Computed values

| Formula | Space group | Theory | Remark | Formation energy [eV/atom] |
|---|---|---|---|---|
| orthorhombic Cu2GeTeSe2 | Cmc2_1 | r2SCAN meta-GGA | - | -0.23 |
| antiperovskite Sr3SnO | - | MS-B86bl | - | -1.45 |
| tetragonal V-Ga compound V5Ga3 | I-4m2 | N12 | doubtful: it includes the strain energy of another functional's geometry | -0.25 |
| CeY3Rh4P4 | C2 | SOGGA | doubtful: it includes the strain energy of another functional's geometry | -1.28 |
| rhombohedral CaCu3Si3GeO12 | R-3 | GGA-PBEsol | - | -1.94 |
| rhombohedral BaSb2Al2O7 | R32 | HSE06 hybrid DFT | - | -2.45 |
| double perovskite Sr2GdNbO6 | - | GGA-PBEsol | - | -3.15 |
| Hf2TiSi2 | P4/mbm | SevenNet-0 (machine-learned potential) | - | -0.83 |
| monoclinic TaPt2S3Se3 | Cm | HSE06+D3(BJ) | doubtful: it includes the strain energy of another functional's geometry | -0.59 |
| tetragonal Hf2WSi2 (hafnium tungsten silicide) | P4/mbm | HSE06 hybrid DFT | - | -0.77 |
| Ba6Ga5N | R-3c | PET-MAD-S 1.6 (machine-learned potential) | - | -0.61 |
| MgHg4SeTe4 | Imm2 | rSCAN | doubtful: it includes the strain energy of another functional's geometry | -0.40 |
| monoclinic Ru-Co-Ni compound Ru3Co5Ni2 | Cm | r2SCAN meta-GGA | doubtful: it includes the strain energy of another functional's geometry | 0.16 |
| monoclinic Sc2Zr3TiNb2C8 | C2/m | HSE06 hybrid DFT | - | -0.83 |
| rhombohedral Sn2HfSiO6 | R3 | DFT-LDA | doubtful: it includes the strain energy of another functional's geometry | -2.66 |
| monoclinic Cs2PtIClBr2 | Pm | r2SCAN meta-GGA | - | -1.44 |